First-principles data

## Al-site Mn at the [001] symmetric tilt Σ5 (310) boundary in the L1₂ intermetallic Al3Sc, solute coverage of one atom per 1.06 nm²
r²SCAN results
remark: not checked against measurements
solute binding energy at the most stable site relative to a substitutional site in bulk Al3Sc, negative if bound: -1.12 eV